First-principles data

At the PBEsol level, NaGaSnS4 (space group I-4) shows a ΘD (elastic) of 200.2 K. According to HSE06, ordered In0.25Ga0.5Al0.25P (space group P3m1) (remark: doubtful: it includes the strain energy of another functional's geometry) has an E_form of -0.49 eV/atom. At the SevenNet-0 (machine-learned potential) level, Mg9InSn2 (space group P4/mmm) shows a cell volume per atom of 22.8 Å3/atom. According to rMS-RPBEl, ordered Mg0.75Cd0.25O (space group P4/mmm) has a computed energy gap of 1.47 eV. According to GFN1-xTB (tight binding), Sn9C (space group R3m) has a cell volume per atom of 29.4 Å3/atom. According to HSE06, Be2CuInTe4 (space group I-42m) (remark: doubtful: it includes the strain energy of another functional's geometry) has an E_form of -0.43 eV/atom. At the AM05 level, ordered In0.5Ga0.5BAs2 (space group Amm2) shows an E_form of 0.12 eV/atom. At the PBEsol+DMFT level, Zr2Co2Sn (space group Cmmm) shows a largest local d moment surviving at long times in the paramagnet of 0.171 μ_B, a largest unscreened (instantaneous) d-shell local moment of 1.422 μ_B and a mass enhancement m*/m of 1.220. According to r2SCAN, WP2 (space group C2/m) has a minimum first-shell distance around P of 2.190 Å and a longest P bond length in the first coordination shell of 2.745 Å. At the vdW-DF2 level, WMo5N3 (space group P3m1) shows an E_form of -0.17 eV/atom. According to r2SCAN, CaRh2Ge2 (space group I4/mmm) has an intrinsic resistivity at 300 K of 13.1 μΩ-cm. According to MACE-MPA-0 (machine-learned potential), Au5Pb (space group R32) has a cell volume per atom of 19.9 Å3/atom. According to r2SCAN, Ba2MgF6 (space group I4/mmm) has a static dielectric constant of 12.5. At the Stillinger-Weber (force field) level, Hg4STe3 (space group Pmm2) shows a bulk modulus B0 of 47 GPa. According to TM, ordered W2Si0.25Ge0.75 (space group P422) has an E_form of 0.09 eV/atom. At the PET-OMAD-S+D3(BJ) (machine-learned potential) level, In2GaAl3As6 (space group P-4m2) shows an isotropic average of the lattice thermal conductivity tensor at room temperature of 13.13 W/(m K), a κph(300 K) perpendicular to the c axis of 15.20 W/(m K), a c-axis κ_lat at room temperature of 8.978 W/(m K) and an isotropic average of the lattice thermal conductivity tensor at room temperature in the absence of isotopic disorder of 13.17 W/(m K). At the PBEsol level, AgSbTe (space group C2/c) shows a Voigt–Reuss–Hill shear modulus of 20.80 GPa, a Young's modulus E in the Hill approximation of 52.62 GPa, a Voigt-Reuss-Hill Poisson ratio ν_VRH of 0.265, a longitudinal sound speed in the polycrystalline material of 2.965 km s⁻¹, a transverse sound velocity vt of the polycrystalline aggregate of 1.677 km s⁻¹ and a ΘD (elastic) of 185.7 K. According to r2SCAN, In4Al2PSb5 (space group P3m1) has a ρ_calc of 5.050 g/cm^3, an avg. NN distance rNN of 2.680 Å, a lattice parameter a of 4.457 Å, a c-axis lattice parameter of 22.04 Å and a mean Sb-site bond distance (CN = 4) of 2.768 Å. At the PBEsol+U level, Sr2TiSnO6 (space group I4/m) (remark: doubtful: the cell and its end members may not have kept one structure) shows an E_mix (ref. SrTiO3 and SrSnO3, both I4/mcm) of 3.111 meV atom⁻¹. At the PET-OMat-S (machine-learned potential) level, MgGa2S3Te (space group P1) shows an E_form of -0.78 eV/atom. At the PBEsol level, CuPN2 (space group I-42d) (uniaxial strain ε = -2.4% along [001]) shows a total energy per atom referenced to zero strain of 3.645 meV atom⁻¹ and a tension-positive uniaxial stress of -4.996 GPa. At the SevenNet-0 (machine-learned potential) level, SrNiSiN (space group P4/nmm) (remark: doubtful: it relaxed to a cell whose proportions differ from the given one's by over 8%) shows a stiffness matrix element C44 of 36.59 GPa, a Voigt-Reuss-Hill Poisson ratio ν_VRH of 0.347, a longitudinal sound speed in the polycrystalline material of 5.341 km s⁻¹, a transverse sound velocity vt of the polycrystalline aggregate of 2.582 km s⁻¹ and a ΘD (elastic) of 344.4 K. At the revTPSS level, NaRhO2 (space group R3m) shows an E_form of -1.09 eV/atom. According to HSE06, Sr8BaLaZn2 (space group I4/mmm) has a near-Fermi-level density of states (DOS, window half-width ≈ 0.4 eV) of 1.133 states/eV per atom, a highest Γ-point phonon frequency of the simulation cell of 110.5 cm-1 and an E_mix (ref. Sr4LaZn and Sr4BaZn, both P4/mmm) of 20.88 meV atom⁻¹. According to PBEsol, wurtzite beryllium telluride (under biaxial strain of -0.75% in the (11-20) plane) has a lowest optical phonon frequency at Γ (imaginary shown as negative) of 64.24 cm-1, an isotropic average of the lattice thermal conductivity tensor at room temperature of 69.80 W/(m K), a κph(300 K) perpendicular to the c axis of 71.25 W/(m K), a c-axis κ_lat at room temperature of 66.90 W/(m K) and an isotropic average of the lattice thermal conductivity tensor at room temperature in the absence of isotopic disorder of 131.6 W/(m K). At the PET-MAD-S 1.6 (machine-learned potential) level, magnesium fluorotitanate (MgTiF6) (space group Fm-3m) shows a bulk modulus B0 of 81 GPa. According to OFR2, Pt2B (space group P63/mmc) (under biaxial strain of +2.25% in the (0001) plane) has a computed energy gap of 0.00 eV. According to HSE06, Y4N3 (space group I4/mmm) has an E_form of -1.52 eV/atom. At the LDA level, Pt2AgB (space group P-3m1) shows a cell volume per atom of 13.8 Å3/atom. According to PET-OMat-S (machine-learned potential), Mn5Mo (space group C2/m) has a bulk modulus B0 of 147 GPa. According to HSE06, Al3BN2P2 (space group P-4m2) (remark: doubtful: it includes the strain energy of another functional's geometry) has an E_form of -0.84 eV/atom. At the GW (G0W0@HSE06) level, ScGaN2 (space group R-3m) (+2.4% uniaxial strain along [11-20], other dimensions held) shows a computed energy gap of 2.78 eV.